## IrFeCaP2 in I-4m2
r2SCAN meta-GGA results
ΔH_f: -0.81 eV per atom

## Sr2PdAgN in P4/mmm
r2SCAN meta-GGA results
calculated E_gap: 0.00 eV